DFT results

The band of the O-H stretch of weakly hydrogen-bonded OH bonded to Si (the lower in wavenumber of 2 such; 2 modes per cell) at the reacting site before the step O-SiMe3* + Sn(NMe2)4 → O-Sn(NMe2)3* + SiMe3(NMe2) (earlier: SiMe3(NMe2) binds at O-H and loses NMe2 as HNMe2) on hydroxylated (101) face of α-cristobalite SiO2 with 4.9 OH nm⁻² present as single silanols (cell covering 1.6 square nanometres) was studied in rev-vdW-DF2 (remark: not checked against measurements), where its absolute IR intensity A per cell (E-field perpendicular to the surface) equals 28 km/mol.